First-principles data

Fe2O2S2Sr [P-3m1] was studied in r²SCAN, by a search for non-collinear orders, where its net moment with spins free to turn equals 0.00 μB per formula unit.

AlMnO4Sc [R3m] was studied in r²SCAN+U, by a search for non-collinear orders, where its net moment with spins free to turn equals 0.00 μB per formula unit.

Within r²SCAN, by a search for non-collinear orders, Mn3Si (trimanganese silicide) [Pm-3m] is found to have a net moment with spins free to turn of 3.62 μB per formula unit.

LiMoO2 [I41/amd] was studied in r²SCAN+U, by a search for non-collinear orders, where its net moment with spins free to turn equals 0.00 μB per formula unit.

Within r²SCAN+U, by a search for non-collinear orders, Li3MnScO3F2 [P3m1] is found to have a net moment with spins free to turn of 0.00 μB per formula unit.

Within LDA, by a search for non-collinear orders, GeIrMn2 [P4/mmm] is found to have a net moment with spins free to turn of 2.45 μB per formula unit.

Cr9PdRb2S16 [P-1] was studied in r²SCAN, by a search for non-collinear orders, where its net moment with spins free to turn equals 0.00 μB per formula unit.

Within r²SCAN+rVV10, by a search for non-collinear orders, MnSe (manganese selenide) [P-43m] is found to have a net moment with spins free to turn of 2.50 μB per formula unit.

Within r²SCAN, by a search for non-collinear orders, Sc2Mn3Rh [P63/mmc] is found to have a net moment with spins free to turn of 2.47 μB per formula unit.

BMn3 [P6322] was studied in r²SCAN, by a search for non-collinear orders, where its net moment with spins free to turn equals 0.00 μB per formula unit.

BaMnFe4O8 [P-31m] was studied in r²SCAN+U, by a search for non-collinear orders, where its net moment with spins free to turn equals 0.00 μB per formula unit.

Within r²SCAN+U, by a search for non-collinear orders, Fe2O3 (ferric oxide) [C2] is found to have a net moment with spins free to turn of 2.50 μB per formula unit.

Within r²SCAN+U, by a search for non-collinear orders, FeInO6Zn3 [R3m] is found to have a net moment with spins free to turn of 0.00 μB per formula unit.

Within r²SCAN, by a search for non-collinear orders, Au3Fe4Pt9 [Pm-3m] is found to have a net moment with spins free to turn of 0.00 μB per formula unit.

BaMn5Sb4 [I-4m2] was studied in r²SCAN+rVV10, by a search for non-collinear orders, where its net moment with spins free to turn equals 2.47 μB per formula unit.

Mn3O6W [R3] was studied in r²SCAN+U, by a search for non-collinear orders, where its net moment with spins free to turn equals 0.00 μB per formula unit.

Within r²SCAN, by a search for non-collinear orders, CdMnS4Zn2 [P3m1] is found to have a net moment with spins free to turn of 0.00 μB per formula unit.

KCrS2 [R-3m] was studied in r²SCAN, by a search for non-collinear orders, where its net moment with spins free to turn equals 3.00 μB per formula unit.

CaMn2O2S2Sr [P3m1] was studied in r²SCAN, by a search for non-collinear orders, where its net moment with spins free to turn equals 0.00 μB per formula unit.

Within r²SCAN+U, by a search for non-collinear orders, hexagonal FeO3Sc is found to have a net moment with spins free to turn of 0.00 μB per formula unit.

Within LDA, by a search for non-collinear orders, AsMnNY [Pmmn] is found to have a net moment with spins free to turn of 0.00 μB per formula unit.

FeSe2Tl [C2/m] was studied in r²SCAN, by a search for non-collinear orders, where its net moment with spins free to turn equals 0.00 μB per formula unit.